## rutile cell of 8 TiO2 formula units with 1 Ti replaced with Dy and 1 H inserted interstitially, lowest arrangement found, stress-free, space group P1, the ideal rutile cell's axes a ≤ b
r²SCAN+rVV10 results
remark: not checked against measurements; the cell is polar, so this may be a frozen ferroelectric's response; undoped rutile TiO2 comes out much too soft; includes local shifts around the defects
ionic polarization from formal charges: 16.6 μC/cm²

## rutile TiO2 with 2 Ga for Ti and 1 O vacancy in 8 formula units, lowest arrangement found, (101) film clamped to the lattice of SnO2, space group P1, the ideal rutile cell's axes
r²SCAN+rVV10 results
remark: not checked against measurements; for one orientation of the dopants; the cell is polar, so this may be a frozen ferroelectric's response; undoped rutile TiO2 comes out much too soft; includes local shifts around the defects
ionic polarization from formal charges: 20.7 μC/cm²

## Al-doped rutile TiO2 with 2 Al replacing Ti and 1 O vacancy per 16 formula units, lowest arrangement found, (110) film at +1% biaxial strain, space group Cm, the ideal rutile cell's axes a ≤ b
r²SCAN+rVV10 results
remark: not checked against measurements; the rutile cell can't hold a distortion that may lower it; for one orientation of the dopants; the cell is polar, so this may be a frozen ferroelectric's response; undoped rutile TiO2 comes out much too soft; includes local shifts around the defects
ionic polarization from formal charges: 10.6 μC/cm²

## CaTiO3-based perovskite alloy with 1 La on the Ca sublattice and 1 N on the O sublattice per 8 formula units, lowest arrangement found, stress-free, space group P1, pseudocubic axes a ≤ b ≤ c
r²SCAN+rVV10 results
remark: not checked against measurements; functionals disagree on how polar it is; the cell is polar, so this may be a frozen ferroelectric's response; includes local shifts around the defects
ionic polarization from formal charges: 4.8 μC/cm²

## Zr-substituted anatase TiO2 (1 Zr on Ti sites per 8 formula units), (101) film at +2% biaxial strain, space group P1, the ideal anatase cell's axes
PBEsol results
remark: not checked against measurements; the cell is polar, so this may be a frozen ferroelectric's response; includes local shifts around the defects
ionic polarization from formal charges: 2.4 μC/cm²

## rutile TiO2 with 4 Te for Ti in 8 formula units, one quasi-random cell, stress-free, space group P1, the ideal rutile cell's axes a ≤ b
PBEsol results
remark: not checked against measurements; functionals give different forms of the rutile cell; the cell is polar, so this may be a frozen ferroelectric's response; undoped rutile TiO2 comes out much too soft; includes local shifts around the defects
ionic polarization from formal charges: 27.7 μC/cm²

## Mg-doped rutile TiO2 with 1 Mg replacing Ti and 1 O vacancy per 8 formula units, lowest arrangement found, (001) film at 0% biaxial strain, space group Cm, the ideal rutile cell's axes a ≤ b
PBEsol results
remark: not checked against measurements; the cell is polar, so this may be a frozen ferroelectric's response; undoped rutile TiO2 comes out much too soft; includes local shifts around the defects
ionic polarization from formal charges: 16.1 μC/cm²

## perovskite SrTiO3 with 3 Ba for Sr in 4 formula units, lowest arrangement found, (001) film at -1% biaxial strain, space group Pm, pseudocubic axes a ≤ b
PBEsol results
remark: not checked against measurements; functionals give different space groups; for one orientation of the dopants; the cell is polar, so this may be a frozen ferroelectric's response; omits the quantum motion that keeps real SrTiO3 non-polar; includes local shifts around the defects
ionic polarization from formal charges: 20.9 μC/cm²